Simulation summary

According to r²SCAN, P(Si) in β-Si3N4 (P6_3/m) (charge state +1) has a Bader charge of N (one atom 3.4 Å from the defect's centre) of -2.31 e.
According to r²SCAN on r²SCAN+rVV10 geometries, an N atom (in C3H8N; bonded to 2 C, and to Si of the surface) of reacted Zr(NEtMe)4 (split into C9H24N3Zr (on O and Si) and C3H8N (on Si)) on amorphous SiO2 after drying, with 1.4 free OH/nm² and exposed, strained Si centers (surface coverage 0.69 nm⁻²) (remark: one small patch, and a learned potential made the glass; the surface is metastable, as it has a lower form; other products may be lower) has a Bader charge of N (ground state) of -1.57 e, a Bader charge of N (with the core hole, counting its charge) of -1.33 e and an adsorbate's gain of Bader electrons with the core hole (which overstates the charge transfer) of 0.12.
At the r²SCAN level, the (V(N)–Ge(Al)) defect complex in wurtzite AlN (P6_3mc) (charge +2, atom: N with 3 Al at 1.91 to 1.93 Å and 1 Ge at 1.92 Å, 1.9 Å from the defect) shows a Bader charge of N (ground state) of -2.13 e and a change in the Bader charge of N (from the perfect crystal) of 0.28 e.
At the r²SCAN on r²SCAN+rVV10 geometries level, an N atom (bonded to 2 C, and to Al of the surface) of intact adsorbed pyridine on a-Al2O3 (7.2 OH/nm²) (surface coverage 0.90 nm⁻²) (remark: one small patch, and a learned potential made the glass; the surface is metastable, as it has a lower form) shows a Bader charge of N (ground state) of -1.43 e, a Bader charge of N (with the core hole, counting its charge) of -1.25 e and an adsorbate's gain of Bader electrons with the core hole (which overstates the charge transfer) of 0.10.
According to r²SCAN on r²SCAN+rVV10 geometries, an N atom (in H3N2; bonded to H and N, and to 2 Ru of the surface) of the adsorbed product of the step N2H4 → NHNH2* + H* (N2H4 dissociates at a bond to H) on Ru(0001) (clean surface) (surface coverage 0.99 nm⁻²) (remark: the product may have lower forms) has a Bader charge of N (ground state) of -0.76 e, a Bader charge of N (with the core hole, counting its charge) of -0.84 e and an adsorbate's gain of Bader electrons with the core hole (which overstates the charge transfer) of 0.67.
According to r²SCAN on r²SCAN+rVV10 geometries, an N atom (in C2H6N; bonded to 2 C, and to 2 Mo of the surface) of the adsorbed product of the step Hf(NMe2)4 → Hf(NMe2)3* + NMe2* on Mo(110) (clean surface) (surface coverage 0.89 nm⁻²) (remark: the product may have lower forms) has a Bader charge of N (ground state) of -1.23 e, a Bader charge of N (with the core hole, counting its charge) of -1.19 e and an adsorbate's gain of Bader electrons with the core hole (which overstates the charge transfer) of 0.62.
At the r²SCAN level, the (V(O)–V(O)) defect complex in orthorhombic Si2N2O (Cmc2_1) (charge 0, atom: N with 3 Si at 1.74 to 1.76 Å, 2.6 Å from the defect) (remark: the vacancy's electrons may be shared out unevenly) shows a Bader charge of N (ground state) of -2.29 e and a change in the Bader charge of N (from the perfect crystal) of 0.02 e.
At the r²SCAN on r²SCAN+rVV10 geometries level, an N atom (in C8H23N4Zr; bonded to 2 C and Zr, and to 2 W of the surface) of reacted Zr(NMe2)4 (split into C8H23N4Zr (on W) and H (on W)) on bare W(110) (coverage 0.88 per nm²) (remark: other products may be lower) shows a Bader charge of N (ground state) of -1.30 e, a Bader charge of N (with the core hole, counting its charge) of -1.23 e and an adsorbate's gain of Bader electrons with the core hole (which overstates the charge transfer) of 0.76.
According to r²SCAN on r²SCAN+rVV10 geometries, an N atom (bonded to N and C, and to Si of the surface) of intact adsorbed benzotriazole on bare Si(100), with buckled dimers (p(2×2)) (coverage 0.85 per nm²) (remark: less sure, as electrons probably drifted into a level that the hole pulls down) has a Bader charge of N (with the core hole, counting its charge) of -1.00 e and an adsorbate's gain of Bader electrons with the core hole (which overstates the charge transfer) of 0.44.
According to r²SCAN on r²SCAN+rVV10 geometries, an N atom (bonded to 2 C, and to Hf of the surface) of intact adsorbed pyridine on clean (-111) face of HfO2 in the monoclinic phase (surface coverage 0.76 nm⁻²) has a Bader charge of N (ground state) of -1.37 e, a Bader charge of N (with the core hole, counting its charge) of -1.22 e and an adsorbate's gain of Bader electrons with the core hole (which overstates the charge transfer) of 0.18.
At the r²SCAN on r²SCAN+rVV10 geometries level, a surface N atom (bonded to H and 3 Ga; level with the adsorbate-free surface's top heavy atom) beside reacted EtSH (split into C2H5S (on Ga) and H (on N)) on clean (10-10) surface of GaN (surface coverage 1.01 nm⁻²) (remark: other products may be lower) shows a Bader charge of N (ground state) of -1.51 e and a Bader charge of N (with the core hole, counting its charge) of -1.33 e.